Computed values

With PET-OMAD-S (machine-learned potential), we obtain for HfNb2Mo3 (P4/mmm) a B$_{0}$ of 176 GPa.

Calculations on half-Heusler LaPtBi with r2SCAN meta-GGA yield a B$_{0}$ of 85 GPa.

Calculations on Hf$_{2}$Ti$_{3}$Pt (R$\bar{3}$m) with HSE06 hybrid DFT yield a B$_{0}$ of 145 GPa.

With PET-MAD-S 1.6 (machine-learned potential), we obtain for Th$_{4}$N$_{4}$Br$_{3}$Cl (I4mm) a B$_{0}$ of 56 GPa.

Calculations on MnCoNi$_{4}$ (Pmm2) with PET-OMat-S (machine-learned potential) yield a B$_{0}$ of 96 GPa.

Calculations on HfRuIrAl (F-43m) with DFT-LDA yield a B$_{0}$ of 244 GPa.

Calculations on ordered Mg$_{0.6}$Zn$_{0.4}$Se (I$\bar{4}$m2) with DFT (PBEsol) yield a B$_{0}$ of 54 GPa.

Calculations on ScAlB4 (Pmmm) with PET-OMAD-S (machine-learned potential) yield a B$_{0}$ of 191 GPa.

With MACE-MPA-0 (machine-learned potential), we obtain for TaVSn (Imma) a B$_{0}$ of 178 GPa.

With SevenNet-l3i5 (machine-learned potential), we obtain for Mg2ZnCdTe4 (Pm) a B$_{0}$ of 36 GPa.

With PET-MAD-S 1.6 (machine-learned potential), we obtain for MgZn2S2Se (P3m1) a B$_{0}$ of 64 GPa.

Calculations on CsLiSnBr$_{4}$Cl$_{2}$ (C2) with DFT (PBEsol) yield a B$_{0}$ of 12 GPa.